Relaxed structures from a DFT study of Mg on Si's site next to interstitial Na in SiO2 (P3221)

They can include metastable forms and reference structures, such as a clean host or a free molecule. Learned potentials proposed many of the starting structures, and made any amorphous part.

A periodic cell (MgNaO96Si47, net moment 1 μB), relaxed in HSE06:
145
Lattice="-12.4556 4.3147 0 -2.4911 -12.9442 0 7.4733 4.3147 10.9336" pbc="T T T"
Si -8.652 -6.388 0.046
Si -11.206 -2.052 0.006
Si -1.239 -2.124 0.036
Si -6.096 -2.11 0.057
Si -8.494 2.321 0.06
O -12.231 -6.326 0.44
O -9.764 -1.694 0.643
O -12.183 2.414 0.568
O -4.699 -10.436 0.674
O -2.282 -6.156 0.743
O -7.238 -6.131 0.763
O -4.743 -1.897 0.885
O -7.132 2.564 0.853
O -7.3 -2.513 1.044
O -9.68 1.806 1.026
O -2.254 -11.245 1.085
O -4.763 -6.951 1.09
O -4.669 1.716 1.119
O -9.748 -6.805 1.151
O -12.23 -2.466 1.169
O -2.2 -2.319 1.314
Si -11.241 -6.534 1.691
Si -11.116 2.065 1.727
Si -3.652 -10.887 1.812
Si -8.709 -2.216 1.76
Si -6.135 -6.582 1.853
Si -1.196 -6.512 1.873
Si -6.046 1.996 1.901
Si -3.639 -2.189 2.02
O -9.255 -3.567 2.438
O -11.328 -5.174 2.549
O -6.584 0.626 2.548
O -11.569 0.726 2.496
O -11.675 -7.806 2.574
O -1.641 -7.849 2.637
O -1.703 0.761 2.594
O -6.636 -7.884 2.654
O -3.983 -3.558 2.789
O 1.444 -1.042 2.788
O -3.481 -9.691 2.878
O -5.889 -5.352 2.855
O -1.062 -5.3 2.927
O -8.533 -1.083 2.892
O -5.852 3.09 3.048
O -3.616 -0.961 3.074
Si -10.362 -4.223 3.418
Si -0.093 -4.214 3.618
Si -7.583 -0.021 3.641
Si -10.123 4.341 3.606
Si -7.618 -8.589 3.727
Si -2.593 -8.616 3.673
Si -5.052 -4.314 3.741
Si -2.634 0.127 3.749
O -11.22 -3.054 4.13
O -8.764 -7.586 4.226
O -1.012 -3.067 4.274
O -8.517 1.111 4.303
O -3.565 -7.561 4.42
O -6.041 -3.217 4.375
O 1.336 1.049 4.357
O -9.688 -5.111 4.545
O -3.502 1.275 4.48
O -9.206 3.599 4.704
O -1.676 -9.346 4.775
O 0.811 -4.888 4.776
O -6.706 -0.723 4.791
O -1.69 -0.586 4.846
O -4.231 -5.062 4.916
O -4.221 3.78 4.949
Si -8.855 -6.302 5.237
Si 1.293 -6.317 5.351
Si -8.696 2.254 5.428
Si -6.187 -2.073 5.498
Si -1.189 -1.988 5.459
Si 1.25 2.214 5.468
Si -3.645 -6.412 5.554
O -7.424 -5.806 5.623
Si -3.747 2.393 5.625
O -9.68 -1.912 5.971
O -2.19 -6.118 6.176
O -4.76 -1.79 6.19
O 0.217 -1.759 6.199
O 2.664 2.423 6.185
O -7.297 2.527 6.174
O -2.359 2.678 6.414
O 0.315 -6.777 6.548
O -2.263 -2.531 6.531
O 2.688 -2.544 6.534
O -7.258 6.15 6.521
O -7.229 -2.535 6.638
O 0.148 1.811 6.574
O -4.628 -7.009 6.723
O -4.831 1.853 6.691
Mg -6.548 -6.587 7.02
Si -8.719 -2.326 7.205
Si -1.095 -6.549 7.276
Si -3.658 -2.233 7.276
Si 1.297 -2.249 7.287
Si -6.31 1.977 7.329
Si 3.794 2.015 7.262
Si -1.193 2.132 7.383
O -6.788 0.526 7.85
O 3.258 -8.008 7.908
O -1.488 -7.942 7.992
O -4.099 -3.575 8.037
O 0.826 -3.6 8.025
O 3.381 0.641 8.004
O -4.683 4.865 7.961
O -1.649 0.799 8.136
O 3.722 -5.467 8.319
O -5.584 -5.721 8.431
O -1.022 -5.408 8.407
O -3.489 -1.052 8.355
O 1.453 -1.087 8.39
O 3.864 3.177 8.385
O -0.925 3.306 8.489
O -6.347 2.941 8.627
Na -2.666 4.821 8.836
Si -7.684 -0.143 9.016
Si 2.367 -8.7 9.06
Si -4.933 -4.418 9.117
Si -0.089 -4.317 9.14
Si 2.436 -0.041 9.117
Si -5.432 4.173 9.148
Si -2.598 0.004 9.166
Si 0.141 4.335 9.163
O 1.486 -7.581 9.814
O -6.115 -3.524 9.772
O 3.965 -3.337 9.841
O -1.031 -3.245 9.878
O -3.587 1.034 9.908
O 1.541 1.074 9.86
O -0.784 5.458 9.886
O -6.729 -0.96 10.023
O 6.136 0.869 10.053
O 5.818 3.5 10.124
O -4.248 3.569 10.143
O 0.838 -5.057 10.231
O 3.322 -0.805 10.217
O -1.65 -0.721 10.243
O -3.924 -4.931 10.282
O 1.047 3.607 10.253
Si -6.233 -2.277 10.797
Si 1.351 -6.418 10.92
Si 3.801 -2.163 10.932

A periodic cell (MgNaO96Si47, charge -1), relaxed in HSE06:
145
Lattice="-12.4556 4.3147 0 -2.4911 -12.9442 0 7.4733 4.3147 10.9336" pbc="T T T"
Si -13.46 -6.351 0.036
Si -8.591 -6.354 0.034
Si -3.57 -6.237 0.009
Si -11.159 -2.074 0.026
Si -1.272 -2.065 0.047
O -4.775 -10.825 0.5
O -11.89 -6.1 0.453
O -7.157 -5.988 0.689
O -2.164 -5.975 0.725
O -9.738 -1.768 0.725
O -12.288 2.516 0.709
O -7.336 2.505 0.714
O -4.776 -1.757 0.752
O -4.874 1.619 0.92
Na -4.617 -8.798 1.102
O -7.255 -2.525 1.078
O -9.814 1.711 1.054
O -9.552 -6.802 1.245
O -4.683 -6.578 1.152
O -12.202 -2.53 1.169
O -2.329 -2.546 1.168
O -1.765 -11.131 1.301
Si -6.185 2.022 1.735
Si -11.064 -6.528 1.767
Si -6.147 -6.438 1.846
Si -8.653 -2.239 1.822
Si -11.196 2.072 1.802
Mg -3.521 -11.261 1.907
Si -1.167 -6.548 1.876
Si -3.751 -2.298 1.886
O -6.508 -7.919 2.406
O -4.276 -3.728 2.449
O -11.58 -7.867 2.502
O -1.758 -7.878 2.526
O -9.125 -3.603 2.529
O 0.786 -3.576 2.57
O -6.671 0.731 2.562
O -1.614 0.1 2.663
O -5.903 3.235 2.759
O -11.044 -5.342 2.874
O 1.493 -1.068 2.865
O -3.7 -9.622 2.952
O -1.016 -5.417 3.013
O -8.489 -1.102 2.954
O -6.123 -5.418 3.077
O -3.733 -1.32 3.159
Si -7.472 -8.641 3.516
Si -2.71 -8.625 3.636
Si -10.081 -4.298 3.627
Si -10.067 4.372 3.572
Si -5.137 -4.289 3.691
Si -0.101 -4.289 3.704
Si -2.676 -0.209 3.746
Si -7.585 0.021 3.675
O -8.398 -7.513 4.191
O -3.585 1.035 4.302
O 1.422 1.11 4.306
O -3.535 -7.434 4.39
O -10.961 -3.182 4.383
O -6.06 -3.156 4.358
O -1.056 -3.219 4.43
O -8.559 1.1 4.368
O -1.72 -9.294 4.746
O -9.154 -5.051 4.713
O -9.148 3.647 4.7
O -4.11 3.588 4.66
O 0.881 -4.97 4.791
O -4.185 -4.933 4.816
O -6.642 -0.644 4.806
O -1.96 -0.804 5.088
Si -8.654 -6.436 5.361
Si -3.685 2.206 5.39
Si -8.695 2.296 5.444
Si 1.263 2.276 5.405
Si -3.693 -6.31 5.511
Si 1.33 -6.345 5.502
Si -6.148 -2.015 5.497
Si -1.253 -2.132 5.608
O 2.703 2.539 6.088
O -7.296 -6.16 6.177
O -2.285 -6.032 6.239
O -4.71 -1.824 6.194
O -7.275 2.548 6.16
O -2.288 2.459 6.153
O -9.73 -1.773 6.264
O 0.182 -1.801 6.265
O -7.292 5.934 6.358
O -4.791 1.831 6.519
O 0.224 1.776 6.544
O -4.781 -6.776 6.614
O 0.211 -6.806 6.564
O -7.22 -2.465 6.615
O 2.696 -2.463 6.573
O -2.23 -2.732 6.743
Si 3.797 1.987 7.128
Si -6.216 -6.556 7.308
Si -1.195 -6.549 7.305
Si -3.673 -2.325 7.332
Si 1.292 -2.263 7.33
Si -1.2 2.029 7.255
Si -6.189 2.1 7.264
Si -8.628 -2.223 7.359
O 3.245 0.656 7.851
O -1.682 -7.93 7.972
O -4.203 -3.682 7.999
O -9.08 -3.603 8.049
O 0.866 -3.646 8.039
O -1.663 0.689 8.022
O -6.678 0.774 8.039
O -4.168 5.032 8.053
O 4.073 3.109 8.233
O -6.147 -5.38 8.404
O -1.036 -5.422 8.447
O -3.528 -1.127 8.405
O -1.06 3.209 8.351
O -6.054 3.262 8.373
O 3.976 -5.372 8.468
O 1.438 -1.134 8.477
Si 2.36 -8.686 9.04
Si -5.172 -4.312 9.117
Si -2.603 -0.024 9.124
Si 2.404 0.012 9.06
Si -5.124 4.327 9.143
Si -0.129 4.304 9.072
Si -0.063 -4.356 9.157
Si -7.513 0.012 9.191
O 1.23 -7.672 9.579
O -6.033 -3.14 9.764
O 1.513 1.11 9.82
O -1.076 5.394 9.782
O -0.954 -3.243 9.91
O -3.529 1.075 9.854
O -6.084 5.392 9.87
O 3.985 -3.256 10.015
O 3.453 -0.642 10.103
O 0.875 -5.107 10.229
O -4.258 -5.05 10.223
O -1.65 -0.723 10.221
O -4.203 3.583 10.238
O 0.803 3.604 10.189
O 5.687 3.576 10.235
O -6.527 -0.659 10.256
Si 1.277 -6.602 10.803
Si 1.312 2.27 10.927
Si -1.26 6.533 10.909

A periodic cell (MgNaO96Si47, charge -1), relaxed in HSE06:
145
Lattice="-12.4556 4.3147 0 -2.4911 -12.9442 0 7.4733 4.3147 10.9336" pbc="T T T"
Si -13.486 -6.295 0.018
Si -8.582 -6.344 0.009
Si -11.194 -2.089 0.021
Si -1.273 -2.06 0.041
Si -8.73 2.228 0
O -11.924 -6.07 0.463
O -4.744 -10.65 0.59
O -7.135 -6.029 0.659
O -2.217 -5.99 0.717
O -4.795 -1.783 0.744
O -12.283 2.499 0.703
O -7.327 2.503 0.731
O -9.792 -1.789 0.755
Na -3.548 -8.895 0.975
O -4.832 1.725 0.985
O -4.678 -6.782 1.075
O -12.264 -2.577 1.132
O -7.288 -2.515 1.061
O -9.807 1.716 1.083
O -9.563 -6.801 1.205
O -2.338 -2.548 1.151
O -1.892 -10.924 1.264
Si -11.065 -6.527 1.748
Si -6.126 -6.57 1.791
Si -8.677 -2.249 1.826
Si -6.185 2.028 1.768
Si -11.201 2.07 1.811
Si -1.213 -6.564 1.86
Si -3.762 -2.322 1.871
Mg -3.584 -11.288 1.999
O -6.61 -7.982 2.384
O -4.257 -3.766 2.421
O -11.613 -7.871 2.452
O -1.854 -7.888 2.503
O -9.117 -3.621 2.538
O -6.655 0.682 2.525
O 0.777 -3.577 2.579
O -1.623 0.012 2.632
O -11.028 -5.369 2.88
O 1.467 -1.052 2.865
O -5.995 3.194 2.869
O -6.036 -5.524 3.013
O -1.018 -5.443 2.996
O -8.509 -1.109 2.953
O -3.663 -9.705 3.12
O -3.76 -1.35 3.153
Si -7.511 -8.666 3.543
Si -5.119 -4.357 3.649
Si -10.068 -4.321 3.635
Si -10.064 4.375 3.56
Si -2.692 -8.647 3.723
Si -0.11 -4.313 3.697
Si -2.685 -0.254 3.733
Si -7.563 -0.009 3.656
O -8.417 -7.544 4.267
O -6.058 -3.23 4.319
O -3.544 1.03 4.275
O 1.455 1.133 4.308
O -1.078 -3.259 4.429
O -10.97 -3.212 4.377
O -8.506 1.089 4.367
O -3.517 -7.463 4.468
O -4.076 3.589 4.646
O -9.14 -5.062 4.726
O -9.123 3.644 4.66
O -1.605 -9.246 4.778
O -4.165 -4.953 4.802
O 0.874 -4.999 4.776
O -6.619 -0.706 4.766
O -1.974 -0.841 5.078
Si -8.623 -6.428 5.406
Si -3.629 2.212 5.357
Si -8.656 2.304 5.417
Si 1.325 2.294 5.421
Si 1.335 -6.368 5.49
Si -3.667 -6.299 5.544
Si -6.133 -2.082 5.456
Si -1.253 -2.162 5.599
O -2.236 2.459 6.128
O 2.769 2.523 6.101
O -7.237 2.589 6.124
O -7.237 -6.14 6.171
O -2.246 -6.004 6.236
O -4.701 -1.885 6.169
O -9.71 -1.794 6.222
O 0.198 -1.814 6.214
O 2.727 -2.438 6.547
O -4.737 1.85 6.487
O -7.223 6.001 6.477
O 0.236 -6.818 6.577
O -7.211 -2.521 6.576
O 0.271 1.807 6.553
O -4.735 -6.736 6.678
O -2.214 -2.75 6.753
Si 3.835 2.034 7.198
Si -6.139 2.126 7.209
Si -6.19 -6.534 7.334
Si -1.169 -6.532 7.309
Si -3.661 -2.329 7.329
Si -8.611 -2.237 7.32
Si 1.313 -2.243 7.291
Si -1.164 2.048 7.251
O 3.295 0.698 7.919
O -6.612 0.762 7.926
O -1.676 -7.901 7.986
O -4.196 -3.658 8.048
O 0.889 -3.616 8.015
O -1.632 0.71 8.02
O 3.376 -7.897 8.061
O -4.151 5.05 8.069
O -1.046 3.234 8.345
O 4.023 3.191 8.29
O -6.028 3.262 8.349
O -6.147 -5.36 8.435
O -1.01 -5.395 8.434
O 4.015 -5.353 8.39
O -3.509 -1.101 8.369
O 1.438 -1.086 8.413
Si 2.361 -8.625 9.089
Si -0.052 -4.312 9.135
Si -7.474 0.05 9.074
Si -2.586 -0.006 9.107
Si 2.375 0.046 9.062
Si -5.124 4.336 9.139
Si -0.129 4.333 9.08
Si -5.172 -4.297 9.153
O 1.301 -7.575 9.676
O -0.98 -3.198 9.844
O -6.053 -3.135 9.805
O -3.533 1.087 9.827
O 1.456 1.144 9.787
O -1.086 5.416 9.79
O 4.047 -3.181 9.866
O -6.096 5.401 9.854
O 0.871 -5.026 10.228
O -1.649 -0.695 10.225
O -6.529 -0.608 10.195
O 3.355 -0.621 10.164
O 0.797 3.639 10.206
O 5.709 3.6 10.249
O -4.264 -5.033 10.265
O -4.23 3.584 10.253
Si 1.32 -6.46 10.876
Si 3.863 -1.938 10.898
Si 1.285 2.284 10.92

A periodic cell (MgNaO96Si47, charge -1), relaxed in DD-r2SCAN (41.7% exact exchange):
145
Lattice="-12.2604 4.2471 0 -2.4521 -12.7414 0 7.3562 4.2471 10.7833" pbc="T T T"
Si -13.233 -6.234 0.033
Si -8.444 -6.229 0.031
Si -3.501 -6.102 0.005
Si -10.965 -2.021 0.019
Si -1.232 -2.019 0.048
O -4.619 -10.626 0.426
O -11.672 -5.994 0.433
O -7.136 2.456 0.643
O -7.005 -5.887 0.651
O -2.084 -5.866 0.681
O -9.535 -1.747 0.68
O -4.644 -1.724 0.7
O -12.042 2.47 0.665
O -4.701 1.599 0.981
Na -4.473 -8.647 1.099
O -7.084 -2.482 1.101
O -9.588 1.702 1.081
O -9.367 -6.696 1.247
O -4.567 -6.464 1.168
O -11.969 -2.498 1.173
O -2.244 -2.531 1.18
O -1.687 -10.992 1.294
Si -10.878 -6.451 1.743
Si -6.053 1.967 1.715
Si -1.136 -6.466 1.841
Si -6.036 -6.347 1.821
Si -8.497 -2.229 1.799
Si -10.993 2.015 1.778
Mg -3.442 -11.114 1.863
Si -3.673 -2.282 1.853
O -6.411 -7.823 2.345
O -11.401 -7.796 2.432
O -1.766 -7.792 2.435
O -4.23 -3.698 2.382
O -8.992 -3.595 2.456
O 0.773 -3.576 2.486
O -6.585 0.674 2.485
O -1.626 0.054 2.557
O -5.835 3.153 2.768
O -3.654 -9.525 2.949
O -10.889 -5.303 2.871
O 1.45 -1.098 2.877
O -1.011 -5.379 3.006
O -8.379 -1.127 2.953
O -6.045 -5.361 3.063
O -3.69 -1.337 3.138
Si -7.365 -8.501 3.471
Si -9.924 4.3 3.525
Si -2.681 -8.497 3.585
Si -9.94 -4.234 3.577
Si -5.075 -4.218 3.637
Si -0.111 -4.226 3.643
Si -7.487 0.018 3.623
Si -2.649 -0.207 3.675
O -8.274 -7.357 4.112
O -3.536 1.047 4.202
O 1.386 1.13 4.214
O -3.501 -7.289 4.288
O -10.807 -3.091 4.276
O -5.985 -3.074 4.268
O -1.051 -3.127 4.314
O -8.443 1.121 4.273
O -4.048 3.568 4.627
O -1.687 -9.104 4.705
O -9.026 -4.933 4.69
O -9.013 3.633 4.678
O 0.851 -4.851 4.762
O -4.125 -4.819 4.771
O -6.554 -0.597 4.773
O -1.907 -0.743 5.013
Si -8.484 -6.306 5.297
Si -3.594 2.187 5.309
Si 1.278 2.267 5.328
Si -3.607 -6.19 5.425
Si 1.333 -6.225 5.422
Si -6.033 -1.963 5.421
Si -8.533 2.282 5.374
Si -1.202 -2.068 5.507
O -2.184 2.418 6.024
O -7.097 2.502 6.037
O 2.734 2.504 5.954
O -7.107 -6.039 6.054
O -2.182 -5.94 6.099
O -4.586 -1.791 6.072
O 0.241 -1.771 6.129
O -9.516 -1.743 6.131
O -7.102 5.849 6.333
O 0.271 -6.707 6.513
O 2.717 -2.424 6.53
O -4.648 1.792 6.463
O 0.291 1.765 6.494
O -4.639 -6.668 6.559
O -7.05 -2.434 6.563
O -2.142 -2.672 6.653
Si 3.762 1.936 7.033
Si -6.084 -6.47 7.208
Si -1.15 -6.469 7.198
Si -3.591 -2.306 7.219
Si 1.294 -2.246 7.228
Si -6.06 2.037 7.162
Si -1.149 1.978 7.155
Si -8.472 -2.21 7.257
O 3.173 0.606 7.696
O -1.67 -7.844 7.823
O -4.135 -3.664 7.844
O -8.96 -3.586 7.899
O 0.839 -3.625 7.893
O -1.637 0.636 7.872
O -6.574 0.711 7.892
O -4.114 4.914 7.893
O 3.969 3.02 8.175
O -6.047 -5.337 8.334
O -3.481 -1.147 8.318
O -1.06 3.122 8.276
O -5.966 3.162 8.296
O -1.038 -5.373 8.359
O 3.896 -5.321 8.38
O 1.393 -1.144 8.39
Si 2.301 -8.554 8.924
Si 2.339 0.024 8.926
Si -0.148 4.245 8.947
Si -0.08 -4.288 9.03
Si -5.09 -4.237 8.989
Si -2.574 -0.021 8.992
Si -5.053 4.259 9.012
Si -7.413 0.013 9.065
O 1.198 -7.518 9.437
O -5.935 -3.041 9.585
O 1.461 1.15 9.633
O -1.085 5.361 9.599
O -0.959 -3.152 9.734
O -3.492 1.101 9.669
O -6.001 5.344 9.692
O 3.908 -3.156 9.837
O 3.375 -0.572 9.996
O 0.845 -4.993 10.125
O -4.182 -4.912 10.124
O -1.637 -0.662 10.118
O -4.139 3.574 10.133
O 0.768 3.606 10.095
O 5.586 3.552 10.129
O -6.45 -0.611 10.164
Si 1.295 -6.472 10.659
Si 1.309 2.267 10.773
Si -1.205 6.464 10.754

A periodic cell (MgNaO96Si47, net moment 1 μB), relaxed in r2SCAN:
145
Lattice="-12.2978 4.2601 0 -2.4596 -12.7802 0 7.3787 4.2601 10.8319" pbc="T T T"
Si -6.022 -10.544 0.01
Si -3.6 -6.352 0.008
Si -1.205 -2.057 0.041
Si -11.058 -2.007 0.029
Si -8.519 -6.265 0.051
Si -5.988 -2.066 0.062
Si -8.351 2.336 0.074
O -11.991 -6.184 0.432
O -11.961 2.392 0.506
O -4.552 -10.29 0.62
O -9.578 -1.666 0.592
O -2.159 -6.067 0.675
O -7.058 -6.046 0.687
O -4.584 -1.903 0.813
O -6.955 2.579 0.81
O -7.135 -2.505 1.105
O -9.488 1.774 1.08
O -2.134 -11.079 1.172
O -4.61 -6.871 1.161
O -9.544 -6.716 1.214
O -11.995 -2.487 1.244
O -4.52 1.718 1.208
O -2.08 -2.342 1.368
Si -11.062 -6.496 1.713
Si -10.962 1.999 1.717
Si -3.586 -10.781 1.819
Si -6.037 -6.54 1.84
Si -8.583 -2.224 1.752
Si -1.16 -6.483 1.87
Si -5.949 1.96 1.912
Si -3.554 -2.228 2.011
O -9.176 -3.589 2.364
O -11.461 0.631 2.411
O -11.535 -7.836 2.471
O -1.667 -7.849 2.542
O -6.525 0.56 2.465
O -1.701 0.663 2.507
O -6.594 -7.872 2.557
O -11.205 -5.225 2.696
O -3.941 -3.617 2.723
O 1.364 -1.106 2.846
O -5.878 -5.356 2.913
O -8.469 -1.126 2.929
O -3.515 -9.643 2.964
O -1.09 -5.315 2.982
O -3.597 -1.028 3.1
O -5.858 3.004 3.124
Si -10.241 -4.17 3.44
Si -0.124 -4.175 3.594
Si -7.515 -0.019 3.609
Si -10.029 4.271 3.582
Si -7.56 -8.477 3.708
Si -2.606 -8.515 3.661
Si -5.025 -4.278 3.734
Si -2.625 0.109 3.713
O -11.105 -2.965 4.085
O -8.673 -7.413 4.17
O -1.042 -2.996 4.199
O -8.447 1.153 4.208
O -3.557 -7.391 4.333
O -5.998 -3.117 4.282
O 1.294 1.11 4.255
O -3.495 1.294 4.381
O -9.502 -4.914 4.635
O -9.121 3.615 4.745
O -1.682 -9.153 4.818
O 0.802 -4.76 4.789
O -6.631 -0.64 4.805
O -1.675 -0.527 4.858
O -4.175 3.789 4.946
O -4.206 -4.935 4.968
Si -8.679 -6.164 5.235
Si 1.313 -6.195 5.326
Si -1.14 -1.941 5.419
Si 1.273 2.221 5.428
Si -8.557 2.25 5.39
Si -3.576 -6.303 5.535
Si -6.082 -2.011 5.453
O -7.215 -5.722 5.571
Si -3.666 2.387 5.57
O -9.475 -1.851 5.887
O -2.082 -6.02 6.079
O -4.618 -1.753 6.082
O 0.311 -1.728 6.079
O 2.732 2.412 6.063
O -7.118 2.508 6.067
O -2.232 2.654 6.281
O 2.747 -2.547 6.548
O -7.063 6.091 6.545
O 0.4 -6.681 6.567
O -7.063 -2.511 6.635
O -2.145 -2.506 6.55
O 0.253 1.762 6.594
O -4.475 -6.962 6.726
O -4.687 1.81 6.685
Mg -6.39 -6.579 6.959
Si -1.051 -6.496 7.226
Si -8.577 -2.319 7.154
Si -3.589 -2.25 7.22
Si 1.312 -2.265 7.225
Si 3.784 1.972 7.209
Si -6.193 1.93 7.263
Si -1.142 2.072 7.32
O -6.703 0.474 7.745
O -9.103 -3.698 7.802
O -1.469 -7.924 7.861
O -4.082 -3.625 7.891
O 0.782 -3.633 7.892
O 3.325 0.571 7.879
O -4.588 4.693 7.852
O -1.665 0.713 7.987
O 3.664 -5.449 8.314
O -1.049 -5.413 8.422
O -3.497 -1.124 8.371
O 1.41 -1.146 8.382
O 3.778 3.092 8.383
O -5.606 -5.69 8.477
O -0.935 3.205 8.487
O -6.304 2.867 8.583
Na -2.649 4.743 8.869
Si 2.296 -8.566 9
Si -7.608 -0.117 8.951
Si 2.378 -0.038 9.038
Si -4.917 -4.353 9.058
Si -0.125 -4.259 9.071
Si -2.606 0.002 9.087
Si -5.395 4.119 9.068
Si 0.138 4.277 9.088
O 1.401 -7.405 9.68
O -6.061 -3.378 9.664
O 3.848 -3.216 9.684
O -1.075 -3.135 9.726
O 1.465 1.117 9.697
O -3.596 1.086 9.751
O -0.762 5.451 9.759
O 6.007 0.954 9.862
O -6.65 -0.826 10.04
O 5.708 3.562 10.134
O 0.81 -4.898 10.224
O -3.895 -4.796 10.243
O 3.26 -0.704 10.211
O -1.652 -0.625 10.225
O -4.262 3.588 10.163
O 1.041 3.63 10.234
Si -6.115 -2.169 10.742

A periodic cell (MgNaO96Si47, charge -1), relaxed in r2SCAN:
145
Lattice="-12.2978 4.2601 0 -2.4596 -12.7802 0 7.3787 4.2601 10.8319" pbc="T T T"
Si -13.273 -6.253 0.029
Si -8.471 -6.236 0.028
Si -3.509 -6.102 0
Si -10.992 -2.016 0.014
Si -1.23 -2.02 0.047
O -4.6 -10.651 0.405
O -11.694 -6.003 0.421
O -7.008 -5.895 0.632
O -12.053 2.483 0.649
O -7.122 2.473 0.621
O -2.068 -5.87 0.661
O -9.537 -1.745 0.659
O -4.631 -1.717 0.677
O -4.677 1.599 1.029
Na -4.442 -8.667 1.104
O -7.078 -2.5 1.132
O -9.584 1.704 1.114
O -4.562 -6.479 1.192
O -2.229 -2.563 1.198
O -11.982 -2.514 1.192
O -1.673 -11.061 1.303
O -9.38 -6.723 1.268
Si -6.064 1.964 1.731
Si -10.913 -6.484 1.751
Si -1.137 -6.494 1.844
Si -6.055 -6.371 1.829
Si -8.519 -2.249 1.808
Si -11.019 2.01 1.789
Mg -3.444 -11.167 1.87
Si -3.678 -2.296 1.859
O -6.438 -7.866 2.343
O -11.433 -7.855 2.426
O -1.781 -7.843 2.414
O -4.253 -3.727 2.374
O -9.025 -3.638 2.444
O 0.775 -3.622 2.472
O -1.629 0.019 2.547
O -6.613 0.645 2.476
O -5.884 3.149 2.816
O -10.949 -5.341 2.906
O 1.43 -1.122 2.923
O -3.671 -9.585 2.986
O -1.04 -5.414 3.04
O -8.432 -1.152 2.991
O -6.09 -5.387 3.093
O -3.721 -1.353 3.165
Si -7.403 -8.523 3.495
Si -9.964 4.31 3.546
Si -2.695 -8.528 3.603
Si -9.986 -4.249 3.592
Si -7.525 0.015 3.642
Si -5.105 -4.227 3.652
Si -0.125 -4.24 3.656
Si -2.662 -0.207 3.685
O -8.325 -7.36 4.121
O -3.559 1.068 4.193
O 1.37 1.151 4.215
O -3.532 -7.295 4.278
O -10.869 -3.081 4.266
O -6.034 -3.07 4.27
O -1.076 -3.113 4.302
O -8.494 1.139 4.273
O -1.68 -9.096 4.748
O -9.064 -4.918 4.74
O -4.063 3.607 4.674
O -9.044 3.67 4.728
O -4.142 -4.808 4.808
O 0.841 -4.838 4.808
O -6.582 -0.575 4.82
O -1.912 -0.714 5.05
Si -8.502 -6.308 5.33
Si -3.592 2.202 5.331
Si -3.611 -6.2 5.443
Si 1.339 -6.236 5.443
Si -6.052 -1.964 5.45
Si -8.551 2.295 5.403
Si 1.296 2.29 5.354
Si -1.196 -2.059 5.524
O -2.156 2.44 6.026
O -7.085 2.514 6.039
O 2.779 2.525 5.957
O -7.094 -6.032 6.059
O -2.159 -5.949 6.097
O -4.581 -1.791 6.081
O 0.273 -1.765 6.127
O -9.52 -1.741 6.128
O -7.088 5.868 6.405
O -4.627 1.78 6.515
O 0.326 1.772 6.549
O -4.622 -6.702 6.607
O 0.299 -6.745 6.566
O -7.051 -2.459 6.619
O 2.758 -2.444 6.591
O -2.121 -2.684 6.693
Si 3.779 1.935 7.073
Si -6.09 -6.499 7.238
Si -1.15 -6.5 7.229
Si -3.593 -2.325 7.248
Si -6.065 2.025 7.193
Si -1.143 1.979 7.188
Si 1.305 -2.262 7.26
Si -8.5 -2.23 7.288
O 3.17 0.58 7.703
O -1.684 -7.895 7.835
O -4.14 -3.709 7.856
O 0.834 -3.662 7.908
O -9.006 -3.625 7.912
O -1.64 0.611 7.882
O -6.593 0.675 7.903
O -4.132 4.897 7.893
O 3.941 3.007 8.254
O -1.089 3.116 8.341
O -6.075 -5.378 8.397
O -1.067 -5.406 8.415
O 3.878 -5.352 8.434
O -3.509 -1.168 8.374
O 1.374 -1.163 8.45
O -6.001 3.144 8.357
Si 2.288 -8.581 8.974
Si -5.108 -4.249 9.028
Si -2.592 -0.018 9.027
Si 2.329 0.029 8.962
Si -5.076 4.27 9.046
Si -0.164 4.262 8.99
Si -0.097 -4.3 9.071
Si -7.449 0.01 9.102
O 1.175 -7.527 9.477
O -5.965 -3.027 9.592
O 1.435 1.177 9.648
O -1.114 5.402 9.62
O -3.527 1.125 9.682
O -6.037 5.377 9.707
O -0.992 -3.142 9.751
O 3.895 -3.145 9.855
O 3.38 -0.533 10.058
O 0.837 -4.984 10.195
O -4.193 -4.891 10.199
O -6.487 -0.592 10.236
O -1.645 -0.628 10.184
O -4.146 3.619 10.196
O 5.601 3.588 10.197
O 0.761 3.651 10.169
Si 1.309 -6.478 10.716
Si 1.317 2.287 10.822
Si -1.198 6.499 10.806
